Calculated properties

Compound; System; Functional; Remark; Defect-induced increase in the s-electron population of the atom's sphere
amorphous InGaZnO4; "In atom (with a share of the trapped electrons; neighbours O at 2.19, 2.21, 2.27 and 2.40 Å; nearest metal Zn at 3.09 Å; 2.66 Å from the defect) at interstitial H (charge -1; as a hydroxyl; nearest metals Ga at 2.3 Å, Ga at 2.4 Å, Zn at 2.4 Å, In at 2.6 Å and Zn at 2.7 Å)"; r²SCAN; "a learned potential made the glass; it may ionize in a larger cell; metals trap two of the electrons, and in HSE06 such forms are almost never as stable as charge +1; includes a lasting rearrangement of the glass"; 0.18